Simulation summary

crystal & symmetry & theory & incompressibility [GPa] & observed \\
\hline
AgSi2Bi3 & Cc & PET-OMAD-S (machine-learned potential) & 43 & - \\
orthorhombic Y$_2$Se$_2$Te & No. 71 & PET-OMAD-S (machine-learned potential) & 41 & - \\
cubic Y$_6$Al$_2$N & No. 225 & PET-MAD-S 1.6 (machine-learned potential) & 66 & - \\
ScNiGa2 & Cmcm & PBEsol & 120 & - \\
monoclinic Cu$_5$Pt$_3$Ni$_6$ & No. 8 & EAM (force field) & 167 & - \\
trigonal SrOs$_2$O$_6$ & No. 162 & r²SCAN & 104 & - \\
CoAgCu & C2/m & MACE-MPA-0 (machine-learned potential) & 119 & - \\
CoPtCu4 & P-3m1 & PBEsol & 196 & - \\
hexagonal AlSb & No. 194 & PBEsol & 67 & AlSb (F-43m): bulk modulus 59.2 GPa (298 K, adiabatic) \\
orthorhombic CaMg$_2$CdTe$_3$Se & No. 71 & r²SCAN & 50 & - \\
tetragonal ZrAuCu & No. 107 & MACE-MPA-0 (machine-learned potential) & 136 & - \\
tetragonal PdNi$_4$Cu$_4$ & No. 139 & EAM (force field) & 130 & - \\
tetragonal BaMgPt$_2$In & No. 119 & HISS & 76 & - \\
RbLiZnO2 & C2/m & PBEsol & 61 & - \\
tetragonal MnFe$_4$Ni$_{15}$ & No. 123 & PET-OMat-S (machine-learned potential) & 165 & - \\
tetragonal Ba$_2$CrO$_3$F & No. 129 & PET-OMat-S (machine-learned potential) & 85 & - \\